Computed values

| Crystal | Space group | Functional | Remark | Energy of mixing from AuSnSb and CuSnSb in the F-43m structure [meV/atom] |
|---|---|---|---|---|
| Sn₂AuCuSb₂ | P-4m2 | AM05 | - | 9.673 |
| Sn₄AuCu₃Sb₄ | P-43m | r²SCAN+rVV10 | doubtful: it includes the strain energy of another functional's geometry | 8.325 |